Simulation summary

## fivefold site on the (100) surface of ScF3, ligand transfer F* + HCl → Cl* + HF, which hands Cl to a top Sc atom (originally bonded to 5 F), simulation cell with a 1.62 nm² cross-section parallel to the surface
rev-vdW-DF2//r²SCAN+rVV10 results
remark: r2SCAN+rVV10 missed its lab check on barriers; a barrierless path may exist; a higher saddle may lie on the way; a lower path may exist; a more strongly bound state lies off this path; the saddle covers only a later part of the step; the saddle may be that of another motion
max_(i<j) (Ej − Ei) along the reaction path, including desorption: 0.96 eV

## inward diffusion of H at the ferromagnetic Ni(111) surface, the most weakly bound atom of an adsorbed layer of 10.5 H atoms/nm² (5 per cell), with the others left on the surface, from its most stable site on the surface to that up to 2.15 Å deep
BEEF-vdW on rescaled rev-vdW-DF2 geometries results
remark: not checked against measurements
overall electronic energy barrier (w/o ZPVE): 0.78 eV

## (2×1)-reconstructed Si(100) surface with each dimer atom capped by a single Cl, etch step (*Si)2(*SiCl)SnCl → the surface without it + SnCl2(g) (SnCl2 leaving, with its neighbour's Cl; Sn in place of the reacting Si atom), computational cell spanning 1.18 nm² in the surface plane
r²SCAN+rVV10 results
remark: this method missed its lab check on barriers; for the first to leave a perfect terrace; other bonds change too; the saddle may be that of another motion
ΔE_overall (maximum of later-state minus earlier-state energy, incl. desorption): 4.59 eV

## amorphous SiO2 with 1.4 free OH per nm², etch step (*O)2Si(OH)2 + H2O(g) + H2O(g) → (*O)Si(OH)3 + *OH + H2O(g) (H2O breaking the Si-O back bond, with a second H2O as the proton's relay; once the site has reacted with 1 H2O), at the Si that starts bonded to O at 1.61, O at 1.62, O at 1.63 and O at 1.63 Å, whose 1.63 Å bond breaks, 1.45 nm² cell
HSE06-D3(BJ)//r²SCAN+rVV10 with a ωB97M-V cluster correction results
remark: r2SCAN+rVV10 missed its lab check on barriers; a better way to the gas may need less; one patch of a glass that a learned potential made; one site of one small amorphous model; the barrier may be largely the molecule's release from another site; the surface is metastable, as it has a lower form
ΔE_overall (maximum of later-state minus earlier-state energy, incl. desorption): 1.07 eV

## inward diffusion of F at the N-terminated ε-TaN(10-11) surface, initial state: most stable surface site, final state: most stable subsurface site down to 2.15 Å, moving atom: the most weakly adsorbed of 4 F per cell (4.8 nm⁻²), others remain adsorbed
RPBE on rescaled rev-vdW-DF2 geometries results
remark: not checked against measurements; the saddle leads to a state with a displaced host atom
overall electronic energy barrier (w/o ZPVE): 4.27 eV

## LiF(100) surface, ligand transfer F* + B(NMe2)3 → NMe2* + BF(NMe2)2, which hands NMe2 to a top Li atom (originally bonded to 5 F), simulation cell with a 1.18 nm² cross-section parallel to the surface
HSE06-D3(BJ)//r²SCAN+rVV10 results
remark: r2SCAN+rVV10 missed its lab check on barriers; a lower path may exist; a surface atom is also pulled from its site; the product has a lower form; the saddle may be that of another motion
max_(i<j) (Ej − Ei) along the reaction path, including desorption: 3.83 eV

## fluorinated anatase TiO2(101), with 10.3 F per nm², ligand transfer F* + AlCl(CH3)2 → CH3* + AlFCl(CH3), which hands CH3 to a top Ti atom (originally bonded to 4 O and 2 F), simulation cell with a 1.16 nm² cross-section parallel to the surface
r²SCAN+rVV10 results
remark: this method missed its lab check on barriers; a higher saddle may lie on the way; a more strongly bound state lies off this path; the path was followed in a higher electronic state
max_(i<j) (Ej − Ei) along the reaction path, including desorption: 0.82 eV

## clean (10-10) facet of GaN, etch step *NH2 + *NH → *N + NH3(g) (NH3 forming from NH2 and a neighbouring NH; once the site has reacted with 3 HBr), computational cell spanning 0.99 nm² in the surface plane
r²SCAN+rVV10 results
remark: not checked against measurements; a better way to the gas may need less; a higher saddle may lie on the way; includes a rearrangement after desorption; the initial surface may have a lower form
ΔE_overall (maximum of later-state minus earlier-state energy, incl. desorption): 3.98 eV

## nitrogen diffusion from below toward the W(100) surface, from the preferred subsurface site in the top 2.15 Å to the preferred adsorption site, at 1.2 N atoms per nm²
r²SCAN+rVV10 on rescaled rev-vdW-DF2 geometries results
remark: the same calculation in rev-vdW-DF2 missed its lab check
overall electronic energy barrier (w/o ZPVE): 2.22 eV

## oxygen diffusion from below toward the Ru(0001) surface, adsorbed oxygen at 15.7 atoms per nm² (9 per cell), only the most loosely bound atom below the surface, moving from its most favorable site between 2.15 and 4.3 Å deep to the most favorable one at most 2.15 Å deep
r²SCAN+rVV10 on rescaled rev-vdW-DF2 geometries results
remark: not checked against measurements
overall electronic energy barrier (w/o ZPVE): 1.31 eV

## OH/H-terminated AlN(10-10) (one OH per surface Al, one H per surface N), etch step *Al + *NH + HCl(g) + H2O(g) → *Al-Cl + *NH-H + H2O(g) (HCl splitting its H-Cl bond over Al and NH, with H2O as the proton's relay), computational cell spanning 0.93 nm² in the surface plane
RPBE//r²SCAN+rVV10 results
remark: not checked against measurements; a better way to the gas may need less; a higher saddle may lie on the way; a lower path may exist; the saddle covers only a later part of the step; the surface is metastable, as it has a lower form
ΔE_overall (maximum of later-state minus earlier-state energy, incl. desorption): 2.71 eV

## N in-diffusion at the Mo/Si-terminated tetragonal MoSi2(110) surface, initial state: most stable surface site, final state: most stable subsurface site down to 2.15 Å, moving atom: the most weakly adsorbed of 5 N per cell (9.3 nm⁻²), others remain adsorbed
RPBE on rescaled rev-vdW-DF2 geometries results
remark: not checked against measurements; the layer reconstructs the surface, and other reconstructions may be lower; metastable, as a structure with another adatom moved lies lower; a whole plane shifted sideways, so it may depend on the slab's size
overall electronic energy barrier (w/o ZPVE): 1.17 eV

## near-surface diffusion of N deeper into Al/Ir-terminated IrAl(110), N overlayer of areal density 5.9 nm⁻² (3 atoms per cell), most weakly held atom penetrating from its optimal site no more than 2.15 Å beneath the surface to its optimal site 2.15 to 4.3 Å beneath it, remainder left adsorbed
RPBE on rescaled rev-vdW-DF2 geometries results
remark: not checked against measurements; the layer reconstructs the surface, and other reconstructions may be lower
overall electronic energy barrier (w/o ZPVE): 2.14 eV

## fluorine in-diffusion at Cu(100), 1.7 F atoms/nm² coverage, out of the favoured surface site into the favoured site 2.15 to 4.3 Å below the surface
rev-vdW-DF2 results
remark: not checked against measurements; has an imaginary mode, so a lower structure may lie near; a lower route may have been missed; the saddle leads to a state with a displaced host atom
overall electronic energy barrier (w/o ZPVE): 3.12 eV
zero-point energy correction to the barrier: -0.01 eV
pre-exp. factor (300 °C): 2.1e+12 s⁻¹

## Ti(0001) with a terrace Cl density of 3.4 per nm², etch step *TiCl2 + *Cl → TiCl3(g) (the Ti is an adatom, and takes Cl from the terrace), simulation cell with a 1.19 nm² cross-section parallel to the surface
RPBE//r²SCAN+rVV10 results
remark: not checked against measurements; its electronic state is in doubt; r2SCAN+rVV10's magnetism here may be an artefact; the open-shell product is less sure
max_(i<j) (Ej − Ei) along the reaction path, including desorption: 3.42 eV

## hydroxylated β-Ga2O3(010), with 5.8 terminal OH and 5.8 bridging OH per nm², reaction OH* + HCOOH → O2CH* + H2O (surface group's replacement), 1.37 nm² cell
ωB97M-V//r²SCAN+rVV10 results
remark: not checked against measurements; no saddle was found; the barrier from the intact adsorbed state is unknown
ΔE‡_overall, largest rise from any state to a subsequent one, desorption step included: 0.60 eV

## sulfur diffusion from below toward the Nb(110) surface, S areal density 1.6 nm⁻², from the energetically preferred site 2.15–4.3 Å below the surface to that in the top 2.15 Å
rev-vdW-DF2 results
remark: not checked against measurements
overall electronic energy barrier (w/o ZPVE): 1.66 eV
zero-point energy correction to the barrier: -0.02 eV
pre-exp. factor (300 °C): 7.3e+12 s⁻¹

## diffusion of subsurface H toward the Si/Ti-terminated TiSi(210) surface, axes b < c < a, 1.0 H atoms/nm², from its most stable site 2.15 to 4.3 Å deep to that up to 2.15 Å deep
RPBE on rescaled rev-vdW-DF2 geometries results
remark: not checked against measurements
overall electronic energy barrier (w/o ZPVE): 0.62 eV

## N in-diffusion at γ-TiAl(110) with Al termination, indices of the four-atom cell, the most weakly bound atom of an adsorbed layer of 4.4 N atoms/nm² (3 per cell), with the others left on the surface, from its most stable site up to 2.15 Å deep to that 2.15 to 5 Å deep
RPBE on rescaled rev-vdW-DF2 geometries results
remark: not checked against measurements; the shallow and deep sites lie at nearly one depth
overall electronic energy barrier (w/o ZPVE): 2.00 eV

## outward diffusion of H at the Al-terminated NiAl(100) surface, 1.5 H atoms/nm², from its most stable site 2.15 to 4.3 Å deep to that up to 2.15 Å deep
BEEF-vdW on rescaled rev-vdW-DF2 geometries results
remark: not checked against measurements
overall electronic energy barrier (w/o ZPVE): 0.41 eV

## diffusion of subsurface B toward the Ni/Si-terminated NiSi(010) surface, in the b < a < c setting, B surface density 1.7 atoms/nm², from the most stable site in the top 2.15 Å to the most stable adsorbed site
BEEF-vdW on rescaled rev-vdW-DF2 geometries results
remark: not checked against measurements; a host atom moved far off its site; metastable, as a structure with a displaced host atom lies over 1 eV lower
overall electronic energy barrier (w/o ZPVE): 0.48 eV

## BaF2(111) surface, ligand transfer F* + BCl3 → Cl* + BFCl2, which hands Cl to a top Ba atom (originally bonded to 7 F), simulation cell with a 1.48 nm² cross-section parallel to the surface
RPBE//r²SCAN+rVV10 results
remark: r2SCAN+rVV10 missed its lab check on barriers; a lower path may exist; a more strongly bound state lies off this path; the saddle may be that of another motion
max_(i<j) (Ej − Ei) along the reaction path, including desorption: 0.03 eV